According to RPBE-D3(0) on r2SCAN+rVV10 geometries, a free-standing graphene membrane with a 21.8° 5-7 tilt grain boundary and one H atom (remark: barely checked against measurements) has a binding energy at the most stable site (relative to the free atom, positive if bound) of 1.76 eV, a deepest-site binding energy relative to ½ H2 (negative if favourable) of 0.53 eV and a ΔE vs a pristine-sheet adatom (deepest site) of -0.93 eV. At the RPBE on r2SCAN+rVV10 geometries level, V single atom on defective free-standing 1H-MoTe2 monolayer with one missing Mo atom (remark: the same calculation in r2SCAN+rVV10 missed its lab check) shows a binding energy at the most stable site, relative to the free atom (positive = bound) of 8.47 eV, a saddle-point energy for passing through, measured from the free-atom limit of -2.20 eV, a relative energy of the deepest site (zero: adatom on pristine sheet) of -7.00 eV and an energy at the top of the pass-through path measured from the adatom state on the pristine monolayer of -0.73 eV. At the r²SCAN level, the substitutional Zr-F pair (both on Cu sites) in Cu (space group Fm-3m) (108-site supercell, pair separation 4.49 Å, ideal site separation 4.37 Å, 1 common host neighbor) (remark: this method missed its lab check on indium's pairs in Cu and Ag; the interaction reaches far, so further shells and periodic images may matter) shows a pair binding energy (positive when binding is favorable) of 0.076 eV. At the RPBE on rescaled r2SCAN geometries level, the F-S pair, with F off-centre on a vacant Mo site and S on the Mo site, in Mo (space group Im-3m) (cell with 108 lattice sites, actual separation 2.67 Å, nominal site separation 2.73 Å, no bridging host atom, F 4-fold coordinated to Mo) (remark: the same calculation in r2SCAN missed its lab check on indium's pairs in Cu and Ag; may include binding to the vacancy beside F) shows a pair binding energy (positive when binding is favorable) of 1.119 eV.